First-principles data

crystal, space group, case, method, result
orthorhombic Y3TaO7, C222_1, -, r²SCAN, elastic compliance constant s11 at T = 0 K 7.20 1/TPa; elastic compliance constant s22 at T = 0 K 4.09 1/TPa; elastic compliance constant s33 at T = 0 K 4.22 1/TPa; elastic compliance constant s12 at T = 0 K -1.09 1/TPa; elastic compliance constant s13 at T = 0 K -2.06 1/TPa; elastic compliance constant s23 at T = 0 K -1.02 1/TPa
rhombohedral CaBi2PtO6, R3, -, HSE06, electronic part of the relative permittivity (ε_el) 5.66; refractive index 2.38; optical birefringence 0.045; reflectivity below the band gap 0.167; electronic polarizability 20.6 Å³ per formula unit
tetragonal MgBeSn2As4, I-4, conduction electrons, HSE06 + spin-orbit coupling, thermopower S with 1e+18 carriers/cm³ at 600 K -482 μV/K; thermopower S with 1e+19 carriers/cm³ at 600 K -289 μV/K; thermopower S with 1e+20 carriers/cm³ at 600 K -129 μV/K; thermopower S with 1e+21 carriers/cm³ at 600 K -75 μV/K
Ag2SiSe3, Cmc21, electrons, r2SCAN + spin-orbit coupling, thermopower S with 1e+18 carriers/cm³ at room temperature -264 μV/K; thermopower S with 1e+19 carriers/cm³ at room temperature -101 μV/K; thermopower S with 1e+20 carriers/cm³ at room temperature -28 μV/K